DFT results

- InGaZnO<sub>4</sub> (amorphous, low density, 5.53 g/cm³), In atom (bonded to 5 O; 3.87 Å from the defect) at interstitial H (charge -1; as H on metal; nearest metals Zn at 1.7 Å, In at 1.9 Å, Zn at 2.9 Å, In at 2.9 Å and In at 3.4 Å): LAK on r²SCAN geometries (remark: such values missed their lab check, which had only other elements; a learned potential made the glass; usually not the lowest form at this charge) C_Q (e²qQ/h) of ¹¹⁵In 273 MHz